{"compound": "PbSnTeSe", "space_group": "P21/m", "system": "+2.4% shear strain between [100] and [010]", "method": "HISS+SOC", "remark": "doubtful: the cell may not be fully relaxed", "theoretical smallest direct gap [eV]": 0.671, "strain energy [meV/atom]": 1.650, "shearing stress [GPa]": 0.634}
{"compound": "Zr₂MoAu", "space_group": "P4/mmm", "system": "shear strain of +2.25% between the [100] and [001] directions", "method": "r2SCAN", "remark": "without LO-TO splitting", "ω_max(Γ) [cm^-1]": 229}
{"compound": "BSiGeP", "space_group": "Cc", "method": "r2SCAN", "hole effective mass (harmonic mean over directions) [m_e]": 0.256, "highest phonon frequency at q = 0 for the cell used in the calculation [cm^-1]": 757.1, "E_mix (ref. BSi₂P and BGe₂P, both I-42d) [meV/atom]": 0.741}
{"compound": "TiAs₂O₆F₂", "space_group": "P-3m1", "method": "SevenNet-0+D3(BJ) (machine-learned potential)", "remark": "without LO-TO splitting", "ω_max(Γ) [cm^-1]": 973}